DFT results

La8P2SSeTe4 in C2/m, No. 12 was studied in BEEF-vdW, where its formation energy per atom equals -1.76 eV atom⁻¹.
Within N12-SX, Ca2Ir4Si3Zn in P-4m2, No. 115 is found to have a theoretical bandgap of 0.00 eV.
Within r2SCAN+D3(BJ), CaCuOSe in P4/nmm, No. 129 (remark: doubtful: it includes the strain energy of another functional's geometry) is found to have a formation energy per atom of -1.24 eV atom⁻¹.
SnPb4S2Te3 in I4mm (-1.6% biaxial strain in the (001) plane) was studied in GGA-PBEsol, where its volume per atom equals 29.1 Å3/atom.